{"compound": "monoclinic gallia", "system": "missing O atom neighboring a H interstitial", "method": "HSE06", "metastable ε(+2/+3) − E_v [eV]": 3.03, "metastable E_c − ε(+2/+3) [eV]": 1.16}